First-principles data

1. YTaB4 in Cmmm: r2SCAN net magnetization 0.0 Bohr magnetons per atom
2. cubic PtTl₄ in Im-3m: PBEsol D_calc 12.00 g/cm3, total density of states (TDOS) at E_F 0.52 per eV per atom